Simulation summary

Within harmonic transition-state theory on RPBE//rev-vdW-DF2, Al(CH<sub>3</sub>)F* → AlF* + CH<sub>3</sub>* on D0₂₃ ZrAl<sub>3</sub>(110) (Al-terminated) is found to have a log10 of the forward rate constant in s⁻¹ at 200 °C of 7.1, a log10 of the forward rate constant in s⁻¹ at 300 °C of 8.0, a log10 of the forward rate constant in s⁻¹ at 400 °C of 8.7 and a log10 of the reverse reaction rate per site in s⁻¹ at unit coverages and 300 °C of 11.7.
the aqueous cleavage of the Ge-Si bond of Ge(SiH3)(OH)2-SiH3 (a cluster model of SiGe) by water (2 further explicit waters, in pure water, direct path with no adduct) was studied in LC-ωPBE-D3(BJ)/SMD//B3LYP-D4 (remark: this method missed its lab check), where its relative Gibbs energy of the pre-reactive complex (25 °C, separated reactants as zero) equals 17.4 kJ mol⁻¹, its ΔG(TS1) vs. separated reactants (Ge-O forms, Ge-Si breaks, 25 °C) equals 176.6 kJ mol⁻¹, its Gibbs energy with respect to the infinitely separated reactants of the intermediate with the bond cleaved and a new group attached to the centre at 25 °C equals 169.2 kJ mol⁻¹ and its product-complex free energy at 25 °C, referenced to the free reactants equals -4.0 kJ mol⁻¹.